Co_3/m-WO3(001) (clean surface) (putative global minimum, unreacted with the surface) was studied in PBEsol (remark: the same calculation in r2SCAN+rVV10 missed its lab check; may include a change of the surface itself; an atom lies within the surface), where its island binding energy per atom with respect to well-separated adatoms (> 0 if bound) equals -0.28 eV and its single-atom removal energy, referenced to an isolated adatom on the surface equals -0.71 eV.